Simulation summary

largely disordered CaMg on amorphous HfO2
functional: r²SCAN
remark: a learned potential made the glass; this method failed its lab check
effective work function of the metal on the dielectric: 3.232 eV

film of BLaO3 on GaN
functional: r²SCAN with hybrid band edges
remark: a learned potential made the glass; this method failed a lab check: barrier for electrons
conduction band offset (barrier for electrons): 2.406 eV